Relaxed structures from a DFT study of these cases:
- a P vacancy with added H near the interface of pseudomorphic In0.5Ga0.5As on InP(001)
- a P vacancy near the interface of pseudomorphic In0.5Ga0.5As on InP(001)

They can include metastable forms and reference structures, such as a clean host or a free molecule. Learned potentials proposed many of the starting structures, and made any amorphous part.

A periodic cell (As56Ga24HIn72P39, charge -1, net moment 1 μB), relaxed in r2SCAN:
192
Lattice="11.8138 0 0 0 11.8138 0 0 0 35.5036" pbc="T T T"
As 4.37 1.563 0.759
As 10.275 1.561 0.76
As 1.529 4.331 0.758
As 7.434 4.329 0.758
As 4.37 7.468 0.76
As 10.277 7.469 0.758
As 1.526 10.234 0.756
As 7.435 10.237 0.759
Ga 8.855 2.95 2.236
Ga 2.949 2.951 2.236
In 5.903 5.902 2.203
In 11.81 5.903 2.202
Ga 2.948 8.856 2.236
Ga 8.856 8.857 2.236
In 5.903 11.81 2.202
In 11.81 11.808 2.202
As 1.592 1.463 3.687
As 7.499 1.462 3.688
As 4.295 4.449 3.689
As 10.202 4.449 3.687
As 1.592 7.369 3.688
As 7.499 7.37 3.688
As 4.295 10.356 3.687
As 10.202 10.356 3.689
In 5.897 2.958 5.146
In 11.805 2.96 5.148
In 5.897 8.866 5.146
In 11.804 8.865 5.147
Ga 2.944 0.007 5.17
Ga 8.85 0.006 5.172
Ga 2.943 5.914 5.173
Ga 8.851 5.913 5.171
As 4.304 1.488 6.627
As 10.21 1.489 6.627
As 1.572 4.445 6.631
As 7.481 4.442 6.625
As 4.303 7.396 6.628
As 10.21 7.395 6.627
As 1.574 10.351 6.625
As 7.479 10.35 6.628
In 5.891 0.015 8.115
In 11.8 0.016 8.11
Ga 2.939 2.969 8.092
Ga 8.844 2.97 8.093
In 5.893 5.921 8.11
In 11.798 5.927 8.118
Ga 2.937 8.879 8.093
Ga 8.845 8.876 8.092
As 1.577 1.507 9.566
As 7.481 1.51 9.569
As 4.293 4.442 9.566
As 10.195 4.443 9.568
As 1.573 7.424 9.572
As 7.483 7.413 9.565
As 4.288 10.35 9.571
As 10.198 10.351 9.564
Ga 2.931 0.026 11.038
Ga 8.842 0.025 11.03
Ga 2.933 5.933 11.027
Ga 8.838 5.932 11.035
In 5.886 2.979 11.062
In 11.796 2.98 11.052
In 5.885 8.88 11.053
In 11.793 8.899 11.065
As 4.287 1.493 12.514
As 10.204 1.489 12.503
As 1.568 4.481 12.5
As 7.467 4.483 12.516
As 4.29 7.393 12.506
As 10.203 7.395 12.505
As 1.557 10.403 12.525
As 7.473 10.382 12.499
Ga 8.846 2.989 13.947
Ga 8.833 8.89 13.948
In 5.881 0.024 14.008
In 11.795 0.069 14.049
Ga 2.921 2.992 13.962
In 5.869 5.939 14.033
In 11.802 5.947 14.015
Ga 2.918 8.885 13.952
As 7.483 1.546 15.423
As 10.202 4.435 15.438
As 7.473 7.458 15.447
As 4.264 10.34 15.429
As 10.196 10.33 15.432
As 1.559 1.608 15.494
As 4.256 4.435 15.468
As 1.581 7.446 15.457
Ga 8.847 0.04 16.846
Ga 2.903 0.026 16.873
In 5.877 2.977 16.944
Ga 2.912 5.94 16.939
Ga 8.847 5.943 16.862
In 5.841 8.891 16.956
In 11.785 8.892 16.972
In 0.001 3.109 17.054
As 10.269 1.411 18.33
As 7.446 4.545 18.333
As 7.399 10.493 18.311
As 4.315 1.413 18.35
As 4.319 7.323 18.407
As 10.261 7.283 18.365
As 1.568 10.413 18.38
As 1.455 4.755 18.562
In 8.806 8.89 19.837
In 2.901 3.001 19.906
In 8.862 2.972 19.901
In 5.906 5.912 19.942
In 11.804 11.811 19.916
In 5.867 0.023 19.951
In 2.83 8.748 20.11
In 11.798 6.306 20.333
P 10.325 10.296 21.336
P 1.468 1.479 21.391
P 7.405 1.471 21.383
P 4.508 4.334 21.384
P 10.344 4.419 21.386
P 7.392 7.395 21.392
P 4.457 10.294 21.396
H 2.715 7.25 21.601
In 11.812 8.494 22.43
In 3.118 5.918 22.813
In 2.926 11.737 22.837
In 8.895 11.784 22.832
In 5.927 2.874 22.899
In 0.009 2.965 22.86
In 8.838 5.85 22.869
In 5.936 8.854 22.891
P 1.412 10.099 24.116
P 4.401 1.412 24.332
P 10.374 1.437 24.32
P 1.53 4.479 24.266
P 10.351 7.353 24.28
P 7.42 10.336 24.345
P 7.386 4.371 24.364
P 4.518 7.35 24.395
In 2.934 8.824 25.742
In 0.037 11.661 25.675
In 2.948 2.944 25.769
In 8.894 2.9 25.808
In 0.012 5.896 25.76
In 8.899 8.825 25.778
In 5.906 11.781 25.806
In 5.951 5.858 25.857
P 1.471 1.394 27.195
P 7.391 1.441 27.285
P 4.429 4.388 27.291
P 10.37 4.401 27.263
P 1.485 7.353 27.27
P 7.429 7.358 27.296
P 4.416 10.291 27.257
P 10.366 10.301 27.266
In 0.019 2.884 28.704
In 0.018 8.828 28.748
In 5.908 8.826 28.734
In 2.957 11.79 28.725
In 8.88 11.775 28.741
In 5.915 2.919 28.758
In 2.953 5.877 28.75
In 8.898 5.871 28.758
P 4.424 1.45 30.229
P 10.342 1.455 30.224
P 1.481 4.371 30.213
P 7.401 4.398 30.231
P 4.428 7.364 30.23
P 10.352 7.366 30.243
P 1.493 10.31 30.228
P 7.393 10.298 30.222
In 2.958 2.927 31.724
In 8.871 2.927 31.724
In 0.014 5.867 31.683
In 5.915 5.884 31.686
In 2.961 8.84 31.725
In 8.864 8.835 31.725
In 0.008 11.789 31.686
In 5.914 11.785 31.683
P 1.471 1.435 33.195
P 7.379 1.433 33.188
P 4.438 4.433 33.189
P 10.346 4.432 33.194
P 1.475 7.337 33.187
P 7.378 7.342 33.194
P 4.44 10.342 33.194
P 10.343 10.341 33.191
In 5.909 2.936 34.645
In 0.002 8.84 34.643
In 0.002 2.936 34.651
In 2.958 5.892 34.699
In 8.863 5.891 34.7
In 5.909 8.844 34.651
In 2.956 11.799 34.701
In 8.862 11.798 34.699

A periodic cell (As56Ga24HIn72P39, charge +1, net moment 1 μB), relaxed in r2SCAN:
192
Lattice="11.8138 0 0 0 11.8138 0 0 0 35.5036" pbc="T T T"
As 4.381 1.571 0.763
As 10.287 1.569 0.763
As 1.539 4.338 0.763
As 7.445 4.336 0.762
As 4.38 7.476 0.762
As 10.288 7.477 0.762
As 1.538 10.242 0.76
As 7.446 10.245 0.763
In 0.007 0.002 2.203
In 5.914 0.003 2.204
Ga 2.961 2.957 2.239
Ga 8.867 2.956 2.238
In 0.008 5.91 2.204
In 5.914 5.909 2.204
Ga 2.96 8.863 2.238
Ga 8.868 8.864 2.239
As 1.607 1.466 3.684
As 7.514 1.466 3.684
As 4.309 4.454 3.685
As 10.216 4.454 3.683
As 1.607 7.372 3.684
As 7.514 7.373 3.684
As 4.309 10.36 3.683
As 10.216 10.361 3.684
In 0.006 2.963 5.136
In 5.913 2.962 5.135
In 0.006 8.869 5.135
In 5.912 8.869 5.135
Ga 2.959 0.009 5.162
Ga 8.866 0.009 5.163
Ga 2.958 5.916 5.164
Ga 8.866 5.915 5.162
As 4.322 1.49 6.615
As 10.228 1.49 6.616
As 1.59 4.443 6.618
As 7.499 4.441 6.615
As 4.321 7.398 6.617
As 10.229 7.397 6.615
As 1.592 10.348 6.615
As 7.497 10.349 6.616
In 0.005 0.015 8.087
In 5.91 0.015 8.09
Ga 2.958 2.968 8.071
Ga 8.863 2.968 8.073
In 0.003 5.925 8.092
In 5.911 5.921 8.087
Ga 2.957 8.877 8.073
Ga 8.864 8.875 8.071
As 1.598 1.502 9.547
As 4.313 4.441 9.547
As 10.217 4.442 9.549
As 7.505 7.408 9.546
As 10.219 10.349 9.546
As 7.504 1.503 9.551
As 1.597 7.414 9.553
As 4.311 10.35 9.551
Ga 2.954 0.023 11.004
Ga 8.864 0.02 11.001
In 0.003 2.974 11.016
In 5.908 2.975 11.023
Ga 2.956 5.927 10.999
Ga 8.86 5.927 11.003
In 0.002 8.89 11.025
In 5.911 8.879 11.017
As 4.314 1.489 12.486
As 10.227 1.486 12.478
As 1.59 4.468 12.477
As 7.493 4.471 12.487
As 4.318 7.392 12.478
As 10.226 7.391 12.478
As 1.584 10.39 12.491
As 7.499 10.372 12.478
Ga 2.948 2.982 13.918
Ga 8.864 2.977 13.908
Ga 2.952 8.886 13.905
Ga 8.863 8.882 13.91
In 5.909 0.023 13.964
In 0.005 0.051 13.991
In 0.006 5.935 13.966
In 5.898 5.933 13.979
As 7.509 1.534 15.402
As 1.594 1.57 15.448
As 4.288 4.43 15.426
As 10.222 4.426 15.407
As 1.606 7.44 15.408
As 7.505 7.443 15.414
As 4.298 10.335 15.4
As 10.22 10.329 15.405
Ga 2.953 0.023 16.833
Ga 8.871 0.029 16.814
Ga 8.858 5.919 16.817
In 5.904 2.977 16.894
Ga 2.954 5.953 16.856
In 0.023 8.901 16.901
In 5.891 8.895 16.901
In 0.01 3.045 16.962
As 4.354 1.413 18.323
As 10.287 1.398 18.314
As 7.46 4.541 18.316
As 10.261 7.329 18.302
As 1.585 10.427 18.348
As 7.436 10.481 18.301
As 1.527 4.663 18.442
As 4.358 7.318 18.352
In 8.826 8.888 19.838
In 0.024 0.01 19.893
In 5.906 0.034 19.911
In 8.858 2.949 19.86
In 2.92 2.96 19.878
In 5.94 5.945 19.904
In 11.679 5.988 20.024
In 2.939 8.839 19.991
P 4.495 4.378 21.34
P 10.352 10.311 21.324
P 1.484 1.482 21.385
P 7.408 1.487 21.377
P 10.316 4.373 21.414
H 0.383 7.277 21.402
P 7.408 7.406 21.382
P 4.485 10.336 21.388
In 11.742 8.755 22.757
In 2.968 11.785 22.835
In 8.889 11.797 22.84
In 0.007 2.92 22.867
In 5.939 2.901 22.895
In 8.836 5.872 22.862
In 5.958 8.882 22.86
In 3.239 5.68 23.066
P 1.476 10.22 24.221
P 4.422 1.446 24.338
P 10.355 1.446 24.336
P 1.473 4.426 24.337
P 10.338 7.334 24.327
P 7.42 10.342 24.343
P 7.384 4.405 24.357
P 4.487 7.411 24.363
In 2.968 2.919 25.839
In 8.879 2.924 25.826
In 0.01 5.909 25.844
In 2.935 8.847 25.823
In 8.885 8.853 25.816
In 0.019 11.732 25.759
In 5.92 11.801 25.822
In 5.944 5.882 25.862
P 1.472 1.42 27.254
P 7.393 1.459 27.294
P 4.434 4.415 27.297
P 10.354 4.409 27.287
P 1.489 7.369 27.306
P 7.413 7.377 27.296
P 4.435 10.319 27.275
P 10.363 10.316 27.287
In 0.013 2.916 28.759
In 5.921 2.937 28.78
In 2.965 5.889 28.793
In 8.882 5.888 28.785
In 0.012 8.849 28.789
In 5.914 8.849 28.771
In 2.966 11.797 28.771
In 8.877 11.797 28.773
P 4.431 1.471 30.241
P 10.342 1.469 30.242
P 1.487 4.393 30.236
P 7.4 4.411 30.245
P 4.437 7.381 30.246
P 1.496 10.321 30.247
P 7.399 10.316 30.238
P 10.344 7.379 30.251
In 8.873 2.942 31.75
In 0.013 5.887 31.708
In 5.92 5.898 31.712
In 0.012 11.804 31.713
In 5.919 11.803 31.706
In 2.964 2.94 31.751
In 2.966 8.852 31.754
In 8.868 8.85 31.751
P 1.479 1.446 33.204
P 7.386 1.446 33.199
P 4.444 4.446 33.199
P 10.351 4.445 33.203
P 1.48 7.349 33.197
P 7.386 7.354 33.204
P 4.447 10.355 33.202
P 10.35 10.353 33.2
In 0.009 2.949 34.663
In 5.917 2.948 34.66
In 2.964 5.902 34.714
In 8.871 5.902 34.716
In 0.009 8.853 34.658
In 5.917 8.857 34.663
In 2.964 11.809 34.716
In 8.87 11.81 34.714

A periodic cell (As56Ga24HIn72P39, charge +1, net moment 1 μB), relaxed in r2SCAN:
192
Lattice="11.8138 0 0 0 11.8138 0 0 0 35.5036" pbc="T T T"
As 4.382 1.569 0.764
As 10.288 1.568 0.765
As 1.541 4.336 0.764
As 7.446 4.335 0.764
As 4.382 7.476 0.765
As 10.289 7.476 0.764
As 1.539 10.241 0.763
As 7.447 10.243 0.765
In 0.008 -0.001 2.202
In 5.915 0 2.203
Ga 2.961 2.955 2.238
Ga 8.867 2.954 2.238
In 0.008 5.907 2.203
In 5.914 5.907 2.203
Ga 2.961 8.861 2.238
Ga 8.868 8.861 2.238
As 1.607 1.463 3.685
As 7.514 1.463 3.685
As 4.309 4.452 3.686
As 10.216 4.452 3.685
As 1.607 7.37 3.685
As 7.514 7.37 3.685
As 4.309 10.358 3.685
As 10.216 10.359 3.686
In 0.005 2.96 5.135
In 5.912 2.959 5.133
In 0.005 8.866 5.134
In 5.912 8.866 5.134
Ga 2.958 0.006 5.162
Ga 8.865 0.006 5.162
Ga 2.957 5.913 5.163
Ga 8.865 5.913 5.162
As 4.321 1.488 6.617
As 10.227 1.488 6.617
As 1.589 4.44 6.619
As 7.497 4.437 6.616
As 4.319 7.395 6.618
As 10.227 7.395 6.616
As 1.591 10.344 6.616
As 7.497 10.345 6.617
In 0.003 0.011 8.086
In 5.909 0.012 8.088
Ga 2.956 2.965 8.071
Ga 8.861 2.965 8.072
In 0 5.92 8.09
In 5.909 5.917 8.086
Ga 2.955 8.873 8.072
Ga 8.863 8.872 8.07
As 1.596 1.498 9.547
As 4.311 4.437 9.549
As 7.502 7.404 9.546
As 10.216 10.346 9.548
As 7.501 1.499 9.551
As 10.214 4.439 9.551
As 1.593 7.409 9.552
As 4.308 10.347 9.552
Ga 2.952 0.02 11.003
Ga 8.861 0.017 11
In 0 2.969 11.015
In 5.906 2.97 11.022
Ga 2.95 5.922 10.997
Ga 8.854 5.923 11.002
In 0 8.886 11.023
In 5.908 8.876 11.014
As 4.312 1.483 12.488
As 10.223 1.483 12.48
As 1.588 4.46 12.48
As 7.489 4.466 12.489
As 4.31 7.39 12.475
As 10.222 7.388 12.477
As 1.58 10.388 12.491
As 7.493 10.37 12.477
Ga 2.947 2.975 13.921
Ga 8.86 2.972 13.911
Ga 2.949 8.887 13.9
Ga 8.861 8.883 13.904
In 0 0.047 13.99
In 5.908 0.021 13.968
In 5.882 5.923 13.971
In 11.807 5.921 13.963
As 7.506 1.532 15.408
As 4.284 4.422 15.432
As 10.215 4.416 15.413
As 1.597 7.438 15.397
As 7.499 7.431 15.394
As 4.293 10.332 15.406
As 10.211 10.331 15.407
As 1.586 1.568 15.453
Ga 2.956 0.036 16.831
Ga 8.864 0.029 16.826
Ga 2.911 5.932 16.84
Ga 8.837 5.909 16.812
In 5.9 2.969 16.907
In 5.915 8.894 16.883
In 11.803 8.865 16.887
In 0.006 3.043 16.978
As 4.343 1.414 18.34
As 10.288 1.389 18.328
As 7.457 4.532 18.325
As 4.41 7.243 18.32
As 10.221 7.321 18.291
As 1.523 10.447 18.331
As 7.428 10.483 18.315
As 1.517 4.665 18.454
In 3.216 9.047 19.718
In 5.92 0.06 19.932
In 2.95 2.997 19.909
In 8.868 2.954 19.878
In 8.821 8.889 19.855
In 0.009 0.032 19.951
In 5.947 5.887 19.968
In 11.662 6.014 20.017
H 0.339 7.385 21.285
P 10.344 10.309 21.348
P 1.482 1.516 21.396
P 7.401 1.509 21.402
P 4.457 4.413 21.404
P 10.329 4.388 21.421
P 7.401 7.41 21.393
P 4.494 10.345 21.436
In 2.994 6.013 22.807
In 11.724 8.755 22.806
In 5.905 2.934 22.912
In 0.029 2.967 22.915
In 8.832 5.87 22.871
In 5.954 8.844 22.922
In 2.932 11.81 22.856
In 8.885 11.812 22.859
P 1.476 10.221 24.24
P 4.422 1.44 24.346
P 10.364 1.456 24.339
P 1.531 4.48 24.304
P 10.334 7.317 24.347
P 7.388 4.402 24.367
P 4.48 7.377 24.376
P 7.422 10.348 24.351
In 8.885 2.926 25.836
In 2.965 2.957 25.81
In 0.038 5.876 25.834
In 2.968 8.838 25.821
In 8.884 8.853 25.83
In 0.023 11.746 25.776
In 5.919 11.801 25.836
In 5.934 5.881 25.859
P 1.487 1.438 27.248
P 7.396 1.461 27.3
P 4.438 4.412 27.303
P 10.36 4.412 27.294
P 1.491 7.372 27.298
P 7.414 7.371 27.302
P 4.436 10.323 27.29
P 10.365 10.319 27.291
In 0.019 2.915 28.759
In 5.921 2.94 28.785
In 2.965 5.893 28.787
In 8.888 5.892 28.787
In 0.02 8.846 28.786
In 5.919 8.847 28.774
In 2.966 11.808 28.772
In 8.878 11.798 28.778
P 4.434 1.472 30.248
P 10.347 1.47 30.245
P 1.491 4.396 30.238
P 7.405 4.412 30.248
P 4.439 7.38 30.248
P 1.498 10.324 30.247
P 7.402 10.316 30.244
P 10.351 7.381 30.255
In 0.017 5.887 31.709
In 5.922 5.897 31.712
In 0.014 11.803 31.713
In 5.92 11.802 31.709
In 2.965 2.943 31.753
In 8.876 2.942 31.75
In 8.872 8.85 31.753
In 2.968 8.853 31.751
P 1.481 1.446 33.206
P 7.389 1.445 33.202
P 4.447 4.446 33.203
P 10.354 4.445 33.205
P 1.483 7.35 33.2
P 7.388 7.353 33.206
P 4.448 10.354 33.205
P 10.353 10.353 33.205
In 0.011 2.947 34.663
In 5.918 2.947 34.66
In 2.966 5.902 34.714
In 8.872 5.901 34.715
In 0.012 8.851 34.658
In 5.918 8.855 34.663
In 2.965 11.809 34.715
In 8.871 11.809 34.715

A periodic cell (As56Ga24HIn72P39, charge -4), relaxed in r2SCAN:
192
Lattice="11.8138 0 0 0 11.8138 0 0 0 35.5036" pbc="T T T"
As 4.367 1.538 0.742
As 10.271 1.535 0.748
As 1.522 4.314 0.746
As 7.425 4.31 0.746
As 4.366 7.442 0.748
As 10.274 7.445 0.741
As 1.518 10.216 0.745
As 7.429 10.221 0.747
Ga 2.951 2.938 2.223
Ga 8.863 2.944 2.223
In 5.907 5.891 2.195
In 11.812 5.892 2.196
Ga 8.858 8.844 2.223
Ga 2.956 8.85 2.223
In 0 11.798 2.194
In 5.904 11.798 2.196
As 1.587 1.455 3.689
As 7.498 1.457 3.682
As 4.29 4.438 3.681
As 10.2 4.44 3.688
As 1.591 7.364 3.682
As 7.494 7.361 3.689
As 4.292 10.347 3.689
As 10.198 10.345 3.68
In 0.003 2.969 5.148
In 5.907 2.964 5.141
In 0 8.872 5.141
In 5.909 8.873 5.147
Ga 2.959 0.019 5.163
Ga 8.861 0.013 5.161
Ga 2.954 5.92 5.162
Ga 8.866 5.924 5.164
As 4.309 1.499 6.63
As 10.213 1.498 6.624
As 1.576 4.457 6.632
As 7.485 4.455 6.62
As 4.305 7.404 6.626
As 10.214 7.406 6.629
As 1.577 10.365 6.619
As 7.483 10.362 6.629
In 0.002 0.04 8.107
In 5.906 0.037 8.114
Ga 2.959 2.999 8.091
Ga 8.86 2.995 8.088
In 5.908 5.944 8.107
In 11.812 5.949 8.115
Ga 2.95 8.905 8.087
Ga 8.864 8.905 8.09
As 1.588 1.535 9.569
As 7.488 1.536 9.575
As 4.302 4.473 9.579
As 10.2 4.471 9.575
As 7.493 7.44 9.568
As 1.575 7.454 9.577
As 4.293 10.379 9.576
As 10.208 10.38 9.575
Ga 2.946 0.065 11.046
Ga 8.859 0.065 11.033
Ga 2.948 5.98 11.026
Ga 8.852 5.969 11.043
In 5.896 8.912 11.05
In 5.9 3.011 11.067
In 11.811 3.014 11.051
In 11.8 8.929 11.075
As 4.294 1.537 12.532
As 10.215 1.527 12.514
As 1.573 4.528 12.499
As 7.473 4.517 12.529
As 4.298 7.432 12.517
As 10.199 7.435 12.529
As 1.568 10.429 12.535
As 7.478 10.418 12.501
In 5.889 0.056 14.012
In 11.804 0.096 14.049
Ga 8.858 3.029 13.952
Ga 2.932 3.058 13.963
In 5.872 5.973 14.041
In 11.812 5.989 14.025
Ga 2.929 8.921 13.964
Ga 8.821 8.93 13.967
As 7.487 1.582 15.426
As 10.2 4.48 15.445
As 4.273 10.372 15.441
As 10.201 10.359 15.437
As 1.565 1.656 15.469
As 4.256 4.492 15.496
As 1.592 7.479 15.476
As 7.438 7.505 15.475
Ga 2.903 0.083 16.844
Ga 8.843 0.062 16.841
In 5.88 3.015 16.948
Ga 8.839 5.995 16.86
In 0.005 3.135 17.037
Ga 2.922 5.996 16.997
In 5.774 8.892 17.027
In 11.794 8.93 16.986
As 4.334 1.427 18.349
As 10.249 1.459 18.311
As 7.425 4.602 18.343
As 1.586 10.486 18.34
As 7.404 10.496 18.307
As 10.282 7.281 18.364
As 1.455 4.743 18.563
As 4.191 7.425 18.556
In 8.827 8.896 19.827
In 11.794 0.038 19.873
In 2.914 3.003 19.909
In 8.822 2.981 19.892
In 5.886 0.029 19.951
In 5.864 5.963 19.956
In 2.622 8.905 20.31
In 11.769 6.213 20.358
P 10.351 10.31 21.3
P 7.431 1.447 21.387
P 1.488 1.464 21.389
P 4.555 4.295 21.391
P 10.311 4.352 21.404
P 7.416 7.397 21.392
P 4.494 10.327 21.411
H 2.477 6.929 21.695
In 0.265 8.566 22.139
In 8.921 11.749 22.822
In 0.009 2.919 22.86
In 5.985 2.863 22.902
In 3.12 5.785 22.86
In 8.905 5.888 22.874
In 5.945 8.844 22.881
In 2.967 11.752 22.864
P 1.435 10.125 24.125
P 10.5 7.423 24.155
P 10.38 1.401 24.334
P 1.526 4.397 24.311
P 7.449 10.302 24.345
P 4.449 1.421 24.351
P 7.426 4.391 24.355
P 4.513 7.32 24.369
In 0.008 5.908 25.714
In 2.944 8.817 25.716
In 8.981 8.773 25.712
In 0.066 11.644 25.688
In 2.967 2.904 25.798
In 8.907 2.892 25.793
In 5.963 5.854 25.838
In 5.936 11.752 25.8
P 1.483 1.369 27.22
P 10.387 4.395 27.24
P 1.497 7.334 27.249
P 4.434 10.264 27.244
P 7.407 1.427 27.277
P 4.447 4.377 27.287
P 7.466 7.346 27.257
P 10.375 10.274 27.256
In 0.026 2.878 28.694
In 5.924 2.897 28.748
In 8.903 5.847 28.734
In 2.959 5.862 28.735
In 0.027 8.8 28.73
In 5.937 8.801 28.705
In 8.891 11.749 28.724
In 2.972 11.75 28.721
P 4.432 1.422 30.217
P 10.349 1.433 30.207
P 1.485 4.358 30.203
P 7.407 4.377 30.218
P 4.445 7.343 30.208
P 10.356 7.336 30.224
P 1.496 10.279 30.22
P 7.398 10.277 30.207
In 2.96 2.901 31.704
In 8.873 2.898 31.707
In 0.015 5.845 31.677
In 5.916 5.859 31.676
In 2.968 8.807 31.709
In 8.869 8.808 31.703
In 0.009 11.764 31.675
In 5.919 11.759 31.674
P 1.472 1.412 33.178
P 7.38 1.409 33.176
P 4.433 4.403 33.17
P 10.341 4.402 33.176
P 1.477 7.312 33.175
P 7.38 7.32 33.177
P 4.437 10.312 33.177
P 10.339 10.312 33.171
In 0.001 2.912 34.642
In 5.91 2.916 34.632
In 0.004 8.821 34.629
In 5.909 8.82 34.642
In 2.963 5.867 34.686
In 8.863 5.866 34.687
In 2.956 11.773 34.687
In 8.868 11.775 34.685

A periodic cell (As56Ga24HIn72P39, charge -4), relaxed in r2SCAN:
192
Lattice="11.8138 0 0 0 11.8138 0 0 0 35.5036" pbc="T T T"
As 4.37 1.533 0.748
As 10.277 7.439 0.747
As 10.278 1.536 0.755
As 1.523 4.308 0.755
As 7.432 4.31 0.753
As 4.372 7.444 0.755
As 1.527 10.217 0.752
As 7.431 10.216 0.754
Ga 2.956 2.933 2.224
Ga 8.86 2.935 2.229
In -0.001 5.886 2.197
In 5.906 5.884 2.202
Ga 2.955 8.842 2.229
Ga 8.864 8.839 2.223
In 0 11.79 2.201
In 5.907 11.793 2.196
As 1.591 1.45 3.685
As 7.497 1.447 3.686
As 4.291 4.429 3.684
As 10.201 4.433 3.687
As 1.591 7.355 3.685
As 7.499 7.356 3.685
As 4.295 10.34 3.686
As 10.198 10.336 3.683
In 0.001 2.955 5.145
In 5.909 2.958 5.139
In 0.003 8.865 5.139
In 5.908 8.861 5.145
Ga 2.955 0.007 5.16
Ga 8.867 0.006 5.159
Ga 2.96 5.914 5.159
Ga 8.86 5.912 5.16
As 4.309 1.489 6.62
As 10.214 1.486 6.625
As 1.577 4.448 6.621
As 7.483 4.446 6.621
As 4.306 7.394 6.625
As 10.214 7.395 6.618
As 1.577 10.355 6.619
As 7.485 10.353 6.62
In 0.003 0.028 8.104
In 5.906 0.027 8.104
Ga 2.956 2.987 8.081
Ga 8.865 2.988 8.081
In 5.908 5.934 8.102
In 11.809 5.934 8.104
Ga 2.956 8.9 8.08
Ga 8.863 8.891 8.082
As 1.587 1.524 9.564
As 7.49 1.526 9.561
As 4.298 4.461 9.567
As 10.201 4.462 9.571
As 1.573 7.444 9.556
As 7.493 7.429 9.563
As 4.296 10.372 9.57
As 10.209 10.364 9.567
Ga 2.957 0.063 11.034
Ga 8.854 0.05 11.018
In 5.9 2.998 11.049
In 11.811 3.004 11.041
Ga 2.937 5.971 11.009
Ga 8.859 5.963 11.033
In 5.902 8.908 11.039
In 11.804 8.908 11.062
As 4.301 1.529 12.526
As 10.211 1.513 12.496
As 1.566 4.522 12.49
As 7.475 4.502 12.507
As 4.291 7.428 12.491
As 10.2 7.424 12.527
As 1.578 10.414 12.51
As 7.478 10.411 12.496
Ga 8.849 3.007 13.937
Ga 2.937 3.058 13.939
In 5.896 0.053 14.011
In 11.801 0.066 14.011
In 5.864 5.962 13.996
In 11.8 5.968 14.022
Ga 2.949 8.929 13.953
Ga 8.825 8.926 13.955
As 1.575 1.621 15.414
As 7.492 1.57 15.437
As 10.178 4.454 15.439
As 1.596 7.476 15.441
As 7.408 7.503 15.431
As 10.195 10.36 15.431
As 4.273 4.48 15.472
As 4.291 10.373 15.453
Ga 2.919 0.102 16.84
Ga 8.761 5.969 16.807
Ga 8.848 0.052 16.864
In 5.881 3.009 16.95
Ga 2.957 6.021 16.934
In 0.003 8.934 16.947
In 11.794 3.029 16.97
In 5.813 8.904 17.04
As 10.177 7.329 18.241
As 1.56 10.527 18.309
As 4.343 1.44 18.373
As 10.25 1.422 18.361
As 1.533 4.606 18.406
As 7.392 4.604 18.369
As 7.457 10.475 18.362
As 4.207 7.428 18.527
In 8.786 2.956 19.901
In 11.565 5.842 19.86
In 8.917 8.918 19.937
In 5.911 0.038 19.96
In 2.958 3.021 19.979
In 5.826 5.973 19.997
In 11.784 11.796 19.95
In 2.635 8.959 20.201
H 0.196 7.17 20.945
P 1.5 1.465 21.399
P 7.381 1.498 21.436
P 10.296 4.318 21.421
P 7.42 7.408 21.398
P 4.5 10.337 21.4
P 4.331 4.547 21.511
P 10.54 10.166 21.457
In 0.8 8.376 22.453
In 8.962 11.717 22.786
In 0.046 2.916 22.898
In 5.89 3.02 22.888
In 8.944 5.944 22.877
In 2.689 6.147 22.948
In 5.939 8.855 22.896
In 3.019 11.794 22.878
P 10.569 7.426 24.17
P 10.368 1.406 24.328
P 7.45 4.433 24.341
P 1.536 10.235 24.254
P 7.466 10.311 24.334
P 4.488 1.464 24.361
P 1.516 4.348 24.403
P 4.506 7.345 24.382
In 9.003 8.775 25.694
In 0.061 11.703 25.735
In 2.985 2.883 25.845
In 8.903 2.905 25.788
In 5.973 5.881 25.829
In 11.81 5.873 25.76
In 3.022 8.856 25.794
In 5.975 11.775 25.794
P 1.496 1.377 27.285
P 7.425 1.442 27.291
P 4.471 4.392 27.293
P 10.367 4.387 27.282
P 1.513 7.342 27.252
P 7.486 7.362 27.263
P 4.492 10.313 27.299
P 10.382 10.277 27.26
In 0.031 2.892 28.73
In 2.974 5.873 28.737
In 0.041 8.803 28.731
In 5.973 8.813 28.73
In 8.906 11.755 28.732
In 5.935 2.912 28.758
In 8.898 5.859 28.757
In 2.987 11.755 28.768
P 4.449 1.441 30.243
P 10.357 1.433 30.227
P 1.502 4.375 30.221
P 7.411 4.383 30.241
P 10.367 7.347 30.237
P 4.461 7.351 30.214
P 1.502 10.272 30.24
P 7.424 10.29 30.235
In 2.967 2.912 31.724
In 8.88 2.901 31.718
In 0.023 5.854 31.689
In 5.919 5.865 31.688
In 2.98 8.803 31.717
In 8.885 8.812 31.725
In 0.019 11.764 31.687
In 5.929 11.765 31.691
P 1.479 1.413 33.189
P 7.39 1.414 33.192
P 4.441 4.412 33.189
P 10.349 4.404 33.183
P 1.488 7.315 33.19
P 7.387 7.321 33.189
P 4.444 10.311 33.183
P 10.353 10.316 33.192
In 0.005 2.913 34.645
In 5.912 2.913 34.645
In 0.011 8.816 34.645
In 5.915 8.822 34.645
In 2.962 5.866 34.703
In 8.871 5.865 34.69
In 2.965 11.772 34.689
In 8.87 11.773 34.699
